{"formula": "GeSb2Se2Te2", "sg": "R3m", "xc": "rev-vdW-DF2", "remark": "doubtful: the gap is so narrow that the bands may be inverted", "harmonic average of the effective mass of holes over crystal directions [m_e]": 1.020}